First-principles data

1. reaction Rh(MeCp)(chd)* → Rh(cyclo[CH2CHCHCHCHCH])(MeCp)* + H* on Rh(111) precovered with 10.2 H per nm², 1.57 nm² cell, chd: 1,3-cyclohexadiene: rev-vdW-DF2 (remark: this method missed its lab check on clean surfaces' barriers) activation barrier relative to the adsorbed reactant 0.75 eV, transition-state energy relative to that on the clean surface, both referenced to the gas phase 0.16 eV
2. the reaction CH3CH2OH* → CH3CHOH* + H* on Ir(111) precovered with 2.9 CH2CHCH2 per nm², 1.03 nm² cell: RPBE//rev-vdW-DF2 (remark: the reactant is unbound in this method, so this means little) activation barrier relative to the adsorbed reactant 1.43 eV
3. MoO2F2* → MoOF2* + O* on Mo(110) precovered with 14.3 Al/nm², cell cross-section 1.12 nm^2: rev-vdW-DF2 (remark: this method missed its lab check on clean surfaces' barriers; an adsorbed state may be short-lived; it may split as it lands) activation barrier relative to the adsorbed reactant 0.40 eV
4. the reaction Ru(C6H6)(tmm)* → Ru(tmm)* + C6H6* on Ru(0001) precovered with 10.1 H per nm², 1.59 nm² cell, tmm: trimethylenemethane: r2SCAN+rVV10//rev-vdW-DF2 (remark: the same calculation in rev-vdW-DF2 missed its lab check on clean surfaces' barriers; the search may have missed a lower arrangement of the layer; DFT didn't follow the whole path) activation barrier relative to the adsorbed reactant 1.07 eV